Calculated properties

| Crystal | Space group | System | Functional | Remark | DOS near E_F (about ±0.4 eV) [states/eV per atom] |
|---|---|---|---|---|---|
| KTiSn2O6 | Amm2, orthorhombic | - | PBEsol | - | 0.178 |
| Al2Cu | P-3m1 | - | PBE+D3(BJ) | - | 0.269 |
| InAlAs2 | P-3m1, trigonal | zinc incorporated on the aluminum sublattice (ZnAl), substituted fraction x = 1/9 | PBEsol | doubtful | 0.406 |
| Hf3TiCN3 | Cm, monoclinic | - | r2SCAN | - | 0.291 |
| Ge5C | P3m1, trigonal | - | LDA | - | 0.120 |
| LiAlSi | P4/nmm | Cd substituting for Al, 12.5% Cd | PBEsol | - | 0.197 |
| B3N2P | P3m1 | S substituting for N (site 2 of 2), 1 in 8 | r2SCAN | - | 0.093 |
| CsCl-type RuSi | Pm-3m | Sn substituting for Si, 1 in 16 | PBE | - | 0.174 |
| TaWMo2Se8 | Pmm2, orthorhombic | neutral vacancy on the selenium sublattice (VSe) (site 1 of 4), 24-atom simulation cell | rSCAN | - | 0.328 |
| Hf2ZrSe3Te3 | - | arsenic incorporated on the tellurium sublattice (AsTe) (site 1 of 3) in a sheet, 11.1% As-doped | PBE | - | 0.189 |
| bcc Ta | - | neutral interstitial oxygen atom (O_i), 32-atom simulation cell | PBE | - | 1.144 |
| Zr5AlSn3 | P63/mcm, hexagonal | - | r2SCAN | - | 0.585 |